r2SCAN, quasi-harmonic to first order gives Li5NdB16O28 [P1, #1] a mean linear thermal expansion at 300 K by r2SCAN of 5.0 10⁻⁶/K, a mean linear thermal expansion from 300 to 1000 K by r2SCAN of 7.0 10⁻⁶/K, a mean Grüneisen parameter at 300 K by r2SCAN of 0.33 and a thermal pressure coefficient at 300 K by r2SCAN of 0.73 MPa/K. r2SCAN, quasi-harmonic to first order gives aragonite-type NdBO3 a mean linear thermal expansion at 300 K by r2SCAN of 11.8 10⁻⁶/K, a mean linear thermal expansion from 300 to 1000 K by r2SCAN of 13.0 10⁻⁶/K, a mean Grüneisen parameter at 300 K by r2SCAN of 1.78 and a thermal pressure coefficient at 300 K by r2SCAN of 4.13 MPa/K. r2SCAN, quasi-harmonic to first order predicts that KW2O6 [P4/mmm, #123] has a mean linear thermal expansion at 300 K by r2SCAN of 4.7 10⁻⁶/K, a mean linear thermal expansion from 300 to 1000 K by r2SCAN of 5.9 10⁻⁶/K, a mean Grüneisen parameter at 300 K by r2SCAN of 1.34 and a thermal pressure coefficient at 300 K by r2SCAN of 3.33 MPa/K. r2SCAN, quasi-harmonic to first order gives ordered Sn0.75Si0.25 [F-43m, #216] a mean linear thermal expansion at 300 K by r2SCAN of 5.9 10⁻⁶/K, a mean linear thermal expansion from 300 to 1000 K by r2SCAN of 6.5 10⁻⁶/K, a mean Grüneisen parameter at 300 K by r2SCAN of 0.71 and a thermal pressure coefficient at 300 K by r2SCAN of 0.88 MPa/K. r2SCAN, quasi-harmonic to first order gives LiNbTe2 [P63/mmc] a mean linear thermal expansion at 300 K by r2SCAN of 16.2 10⁻⁶/K, a mean linear thermal expansion from 300 to 1000 K by r2SCAN of 17.1 10⁻⁶/K and a mean Grüneisen parameter at 300 K by r2SCAN of 1.46. r2SCAN, quasi-harmonic to first order predicts that alpha-B2O3 [P3121] has a mean linear thermal expansion at 300 K by r2SCAN of 14.4 10⁻⁶/K, a mean linear thermal expansion from 300 to 1000 K by r2SCAN of 15.8 10⁻⁶/K, a mean Grüneisen parameter at 300 K by r2SCAN of 0.78 and a thermal pressure coefficient at 300 K by r2SCAN of 1.73 MPa/K. In experiments on B2O3 (amorphous), the linear thermal expansion coefficient is 15 10⁻⁶/K (glass) and the Grüneisen parameter is 0.35 (293 K). r2SCAN, quasi-harmonic to first order gives Al3B4N [Cm, #8] a mean linear thermal expansion at 300 K by r2SCAN of 5.8 10⁻⁶/K, a mean linear thermal expansion from 300 to 1000 K by r2SCAN of 8.2 10⁻⁶/K and a mean Grüneisen parameter at 300 K by r2SCAN of 1.11. r2SCAN, quasi-harmonic to first order gives Sr2CuO2Cl [R-3m, #166] a mean linear thermal expansion at 300 K by r2SCAN of 11.2 10⁻⁶/K, a mean linear thermal expansion from 300 to 1000 K by r2SCAN of 12.2 10⁻⁶/K, a mean Grüneisen parameter at 300 K by r2SCAN of 1.07 and a thermal pressure coefficient at 300 K by r2SCAN of 1.82 MPa/K.